Computed values

Bi₂ZnSc₆ in P-62m, #189 by SevenNet-l3i5 (machine-learned potential) => K_0 59 GPa
CdSiPAs in Cc, #9 by PET-OMat-S (machine-learned potential) => K_0 66 GPa